DFT results

Crystal & Case & Functional & Remark & Change in the same atom's Si 2p binding energy on introducing the defect [eV] \\
\hline
SiO2 on 4H-SiC(11-20) & Si atom (bonded to 3 O at 1.61 to 1.65 Å and 1 C at 1.82 Å; 1.3 Å from the defect's centre; 0.4 Å into the amorphous SiO2 from the interface) at a Si vacancy (charge -2; 0.7 Å into the 4H-SiC from the interface) in a stack & r2SCAN ΔSCF on HSE06 geometries & atoms' shifts narrowly missed their lab check; one small model of the interface; atoms move off their sites; not converged with the cell's size; the frozen core made Si's shifts 12% too large in test molecules & -0.09 \\